r2SCAN-L predicts that the point defect Vac(N)^{×} (next to 3 Ga, 1 In and 2 Sc) in scandium indium gallium nitride (ScInGa2N4) (C2/m) (32-atom cell) has a calculated maximum gap around the Fermi energy of 1.115 eV and a calculated HOMO-LUMO gap of 0.000 eV.

TM predicts that the point defect Cl(O) in AsOY (Cm) (1 in 10) (remark: doubtful: it includes the strain energy of another functional's geometry) has a substitution energy of 3.91 eV.

HSE06 hybrid DFT gives the (110) face of Mg-La-Ag-In compound MgLaAgIn (F-43m) (12.9 Å film) a N(E) within ~0.2 eV of EF of 0.457 states/eV per atom.

HSE06 hybrid DFT gives the (100) face of Fe-Cu-Al compound FeCuAl (P4/nmm) (7.3 Å film) (remark: doubtful: it includes the strain energy of another functional's geometry) an E_surf of 1.68 J/m^2.

HSE06 hybrid DFT gives the point defect S(Se) in a sheet of I2Mg2Se (1 in 7) an E_vac − E_VBM of 6.78 eV.

HSE06 hybrid DFT predicts that the point defect Vac(P)^{×} (site 4 of 6) in ordered GaP0.75As0.25 (Pm) (32-atom cell) has a calculated maximum gap around the Fermi energy of 0.429 eV and a calculated HOMO-LUMO gap of 0.000 eV. Experimentally, GaP0.75As0.25 (alloy, F-43m) has a band gap of 2.12 eV (300 K, indirect, single-crystal epitaxial film, optical measurement).

WC predicts that HfO2 (P42/nmc) has a calculated maximum gap around the Fermi energy of 4.456 eV and a calculated HOMO-LUMO gap of 4.456 eV. When HfO2 (monoclinic, P21/c) is measured, the band gap is 5.7 eV.

DFT-LDA predicts that the (11-20) face of strontium titanium fluoride (SrTiF6) (R-3m) (10.7 Å film) has an E_vac − E_VBM of 9.42 eV.

r2SCAN+rVV10 gives the point defect Vac(Mg)^{×} in Mg-Ti-Zn compound MgTiZn2 (P4/mmm) (32-atom cell) a N(E) within ~0.4 eV of EF of 0.532 states/eV per atom.

PBEsol+SOC predicts that the (10-10) surface of Ti3Pd4In2 (P-3m1) (7.7 Å film) (remark: doubtful: it includes the strain energy of another functional's geometry) has an E_surf of 1.65 J/m^2.

r2SCAN+SOC predicts that a neutral In vacancy (2-fold site) in Rh2ZnIn5 (P42/m) (32-atom cell) has a N(E) within ~0.4 eV of EF of 0.340 states/eV per atom.

vdW-DF-cx predicts that the Fe-Ni-Al compound FeNiAl2 (P4/mmm) has a N(E) within ~0.4 eV of EF of 0.637 states/eV per atom.

HSE06 hybrid DFT predicts that AlCaGa2InIr (Pmma) has a calculated band gap of 0.00 eV.

PET-OMat-S (machine-learned potential) gives tantalum copper germanide (Ta5Cu4Ge4) (I4/m) a volume of 15.1 A^3/atom.

GAM gives the point defect Nb(Sc) in Sc-Ru-Pd compound Sc2RuPd (P4/mmm) (1 in 16) a N(E) within ~0.4 eV of EF of 0.489 states/eV per atom.

DFT (PBEsol) gives the (100) surface of Be4B (P4/nmm) (6.7 Å film) an electron work function of 4.79 eV.

DFT (PBEsol) gives AlBaGa6InSr (Imm2) a calculated band gap of 0.00 eV.

SCAN gives Mg3CdS4 (P-43m) an energy relative to the composition-weighted average of CdS and MgS in their F-43m forms of -0.469 meV/atom.

HSE06 hybrid DFT predicts that the point defect Vac(Cu)^{×} in Ag-Cu-In compound Ag4CuIn3 (P3m1) (32-atom cell, from the pure elements) (remark: doubtful: it includes the strain energy of another functional's geometry) has an E_form of 0.36 eV.

vdW-DF-cx predicts that P substituting for N in Y3NO3 (R-3m) (1 in 4) has a calculated maximum gap around the Fermi energy of 1.568 eV and a calculated HOMO-LUMO gap of 1.568 eV.

r2SCAN+rVV10+SOC gives the (11-20) surface of ZnInF6 (R-3) (13.2 Å film) a N(E) within ~0.2 eV of EF of 0.801 states/eV per atom.

r2SCAN+SOC predicts that the Br5Ca4P(010) surface (C2/m) (8.3 Å film) has an E_vac − E_CBM of 2.14 eV.

DFT (PBEsol) predicts that the Ba2SiSnZn2(11-20) surface (P-6m2) (9.0 Å film) has an E_vac − E_VBM of 3.19 eV.

DFT-LDA gives the point defect Bi(Sn) (6-fold site) in strontium tin telluride (SrSn2Te3) (Pmc21) (1 in 8) (remark: doubtful: the moment doesn't fit the electron count, so bands are partly filled on this k-mesh) a net magnetic moment of the simulation cell (spin only) of 0.665 Bohr magnetons and a maximum local spin moment of 0.141 Bohr magnetons.